DFT results

When LaCoBC [P4/nmm] is calculated with DFT-PBEsol, the volume per atom is 13.2 Å3/atom. We ran DFT-r2SCAN on Lu5ScSe4S4 [P1, triclinic] and found that its volume per atom is 23.3 Å3/atom. We ran DFT-PBEsol on Ca3As2P [P-62m, hexagonal] and found that its volume per atom is 24.8 Å3/atom. We ran DFT-PBEsol on Tl3AsO4 [P63] and found that its volume per atom is 20.8 Å3/atom. When Pt2TeSCl4 [P1, triclinic] is calculated with vdW-DF2, the volume per atom is 26.7 Å3/atom. We ran optPBE-vdW on Mg2NiCu [Fm-3m, cubic] and found that its volume per atom is 14.9 Å3/atom. When CaPdSeO6 [P312, trigonal] is calculated with DFT-HSE06, the volume per atom is 12.0 Å3/atom. We ran MS-B86bl on Sc6RuTe2 [P-62m, hexagonal] and found that its volume per atom is 22.4 Å3/atom. When PdTl2Cl6 [Fm-3m] is calculated with DFT-r2SCAN, the volume per atom is 26.3 Å3/atom. When MgHg2Te3 [Cmc21, orthorhombic] is calculated with DFT-HSE06, the volume per atom is 34.8 Å3/atom. When ZrFe2Al [Immm] is calculated with DFT-r2SCAN (remark: doubtful: the cells may be in different spin or electronic states, so their differences needn't come from the stated change), the volume per atom is 15.0 Å3/atom. We ran optB88-vdW on Cs4Pb2Cl4I3Br [Amm2] and found that its volume per atom is 41.7 Å3/atom. We ran DFT-PBEsol on TlSe-type InGaTe2 [I4/mcm] and found that its volume per atom is 28.5 Å3/atom. We ran OFR2 on Mg3NiO4 [Cmmm, orthorhombic] and found that its volume per atom is 9.1 Å3/atom. When Hf3BSe3 [P21/m, monoclinic] is calculated with DFT-PBEsol, the volume per atom is 19.3 Å3/atom. When AgZnCdAlS4 [I-4] is calculated with CAM-B3LYP, the volume per atom is 22.1 Å3/atom. When Ti4Cu3 [P6/mmm, hexagonal] is calculated with DFT-r2SCAN, the volume per atom is 14.4 Å3/atom. When Sr2PtZn [Amm2] is calculated with DFT-PBEsol, the volume per atom is 27.6 Å3/atom. We ran rigid-ion Morse (force field) on ordered Mg0.5Zn0.5O [P4/nmm, tetragonal] and found that its volume per atom is 9.3 Å3/atom. When BaSr4Ca [P4/mmm, tetragonal] is calculated with DFT-PBEsol, the volume per atom is 50.5 Å3/atom. We ran DFT-PBEsol on Cd2SPo [I-42d, tetragonal] and found that its volume per atom is 30.4 Å3/atom. When Pd8Au2Te [C2/m, monoclinic] is calculated with DFT-r2SCAN, the volume per atom is 15.9 Å3/atom. When Ti4Ta3MoC6 [P1, triclinic] is calculated with DFT-PBEsol, the volume per atom is 11.7 Å3/atom. When TiSiSb [P4/nmm, tetragonal] is calculated with DFT-r2SCAN, the volume per atom is 17.9 Å3/atom.